Computed values

r2SCAN meta-GGA predicts that a substitutional B impurity at the Ga site paired with a H interstitial in As1 Ga1 (charge +1, atom: As with 1 H at 1.54 Å, 1 B at 2.14 Å and 2 Ga at 2.53 Å, 1.5 Å from the defect) has a ground-state Bader charge of As of -0.11 e and a Bader charge difference Δq of As (defective minus pristine crystal) of 0.56 e.